formula & symmetry & theory & result \\
\hline
molybdenum ditelluride & P-6m2, No. 187 & r2SCAN + SOC & spin splitting ΔEVB 29 meV; conduction-electron spin splitting 0.00 meV \\
Fe3Ir & Immm, No. 71 & r²SCAN & average Bader charge of Fe 0.36 e; average Bader charge of Ir -1.09 e \\
C6H16ClN & P31c & HSE06 & calculated smallest direct gap 7.35 eV; calculated fundamental gap including spin–orbit effects 7.11 eV \\
Ta5Mo3 & P2/m, No. 10 & r²SCAN & n(Ta 5d) per atom summed over filled states 3.9; Ta 5d-band center vs. EF (occupied states) -2.02 eV; n(Mo 4d) per atom summed over filled states 5.3; Mo 4d-band center vs. EF (occupied states) -2.03 eV \\
KDyMgCl6 & P-31c, No. 163 & r2SCAN+rVV10 & atomic volume 28 Å3/atom \\
ScSbTe & I4/mmm, No. 139 & HSE06 & calculated fundamental gap including spin–orbit effects 0.00 eV \\
MgRuCuGa & F-43m, No. 216 & r²SCAN & unscreened Drude plasma frequency ħω_p 5.81 eV; position of the lowest plasmon resonance 17.55 eV; plasmonic quality factor −ε1/ε2 at 633 nm 0.40; solar absorptance of an opaque sample 39 %; daylight transmission at 10 nm thickness 37 %; average interband contribution to Im(ε) in the 800–2500 nm range 24 \\
Nb2Mn3Ir & P63/mmc, No. 194 & r²SCAN & n(Nb 4d) per atom summed over filled states 4.3; Nb 4d-band center vs. EF (occupied states) -2.14 eV; n(Mn 3d) per atom summed over filled states 5.7; Mn 3d-band center vs. EF (occupied states) -2.89 eV; n(Ir 5d) per atom summed over filled states 7.9; Ir 5d-band center vs. EF (occupied states) -3.74 eV \\